Computed values

According to r2SCAN, SrTi$_2$HfO$_6$ [#123] (P = 2 GPa) has a calculated band gap of 0.00 eV.
According to PET-OMAD-S+D3(BJ) (machine-learned potential), C$_{10}$H$_6$Ga$_2$F$_4$N$_4$ [#12] (remark: doubtful: it relaxed to a cell whose proportions differ from the given one's by over 8%) has a volume of 11.5 Å³/atom.
At the PET-OMAD-S (machine-learned potential) level, Pd$_{12}$InSn$_2$ [#87] shows a volume of 15.4 Å³/atom.
At the MS2 level, Ca2HFBr2 [#115] shows a mean electron mass of 0.64 m_e.
According to PBEsol+DMFT, Mn$_2$CoAl$_2$B$_2$ [#65] has a largest lasting moment of a d shell in the paramagnet of 0.437 μB, a largest instantaneous moment of a d shell of 1.873 μB and a mass enhancement of the quasiparticles of 1.620.
According to r2SCAN, Ag12NiIn3 [P4/mmm] (+2.4% uniaxial strain along [001]) has a density of states within about 0.4 eV of the Fermi level of 0.342 states/eV per atom, an energy relative to the unstrained cell of 1.461 meV/atom and a uniaxial stress, positive in tension of 1.202 GPa.
According to TASK, Hg$_2$Zn$_3$S$_4$Te [#160] has a calculated band gap of 0.00 eV.
According to r2SCAN, Ni$_3$CuAl$_2$ [#156] ((11$\bar{2}$0) biaxial strain, ε = -2.4%) has a volume of 11.5 Å³/atom.
At the r2SCAN level, CrNi$_2$Al [#225] (remark: doubtful: the cell is unstable against strain in DFT) shows an elastic constant C11 of 147.0 GPa, an elastic constant C12 of 166.5 GPa and an elastic constant C44 of 136.0 GPa.
According to LDA, Hf$_2$B$_3$ [#63] (remark: doubtful: it includes the strain energy of another functional's geometry) has an energy of formation of -0.96 eV/atom.
According to r2SCAN, AgZnIn$_2$ [#166] has a volume of 20.6 Å³/atom.
At the optPBE-vdW level, Ti$_2$FeIr$_2$CuGa$_2$ [#115] (67% unlike-species pairs, P$\bar{4}$m2 ordering) shows a net moment of 0.12 μB/atom.